With r2SCAN meta-GGA, we obtain for CaCo4Sn6 in I-42m an electron occupation of the 3d subshell per cobalt atom of 8.1, an occupied Co 3d band center relative to the Fermi level of -1.77 eV, an electron occupation of the 5s subshell per tin atom of 1.5, an occupied Sn 5s band center relative to the Fermi level of -7.85 eV, an electron occupation of the 5p subshell per tin atom of 2.8 and an occupied Sn 5p band center relative to the Fermi level of -3.66 eV.

With r2SCAN meta-GGA, we obtain for GaPd3Ba2 in Cmcm a theoretical E_gap of 0.0 eV.

With r2SCAN+rVV10, we obtain for RhMn2Te6 in P-31m an electron occupation of the 3d subshell per manganese atom of 5.5, an occupied Mn 3d band center relative to the Fermi level of -3.49 eV, an electron occupation of the 4d subshell per rhodium atom of 8.3, an occupied Rh 4d band center relative to the Fermi level of -2.75 eV, an electron occupation of the 5s subshell per tellurium atom of 1.9 and an occupied Te 5s band center relative to the Fermi level of -11.47 eV.

With r2SCAN meta-GGA, we obtain for Zn4CuRh in Cmcm an EFG tensor eigenvalue Vzz for Rh of 1.69 ×10²¹ V/m², a rhodium electric field gradient (EFG) asymmetry parameter of 0.37, an EFG tensor eigenvalue Vzz for Cu of 2.16 ×10²¹ V/m², a copper electric field gradient (EFG) asymmetry parameter of 0.11, a magnitude of CQ(Cu) of 11.5 MHz and a max. NQR freq. (Cu) of 5.75 MHz.

Calculations on AgTbCeS4 in Imma with r2SCAN+rVV10 yield an electron DOS mass mde of 28 m₀, an effective density of states for electrons at T = 300 K of 3.6e+21 cm^-3, a gap to the next-higher conduction band of 0.00 eV, an effective mass of holes of 1.8 m₀, a density-of-states mass md* for holes of 5.8 m₀ and a 300 K effective density of valence-band states NV of 3.5e+20 cm^-3.

With r2SCAN meta-GGA, we obtain for Ni2Ti6N in C2/m an elastic shear modulus of 60.4 GPa, a modulus of elasticity of 161 GPa, a Poisson's ratio (μ) of 0.33, a volumetric mass density of 5.51 g cm⁻³, an inverse volume compressibility of 156 GPa and a universal anisotropy factor AU of 0.21.

Calculations on Ba2LaAuO6 in Fm-3m with r2SCAN meta-GGA yield an EFG tensor eigenvalue Vzz for Ba of 0.00 ×10²¹ V/m², an EFG tensor eigenvalue Vzz for La of 0.00 ×10²¹ V/m², an EFG tensor eigenvalue Vzz for Au of 0.00 ×10²¹ V/m², an EFG tensor eigenvalue Vzz for O of 13.7 ×10²¹ V/m², an oxygen electric field gradient (EFG) asymmetry parameter of 0.00 and a magnitude of CQ(O) of 8.50 MHz.

Calculations on GdK3P2 in Ibam with r2SCAN+rVV10 yield a hole eff. mass (c direction) of 0.50 m₀, a hole effective mass along [100] of 2.8 m₀ and a mh* along b of 22 m₀.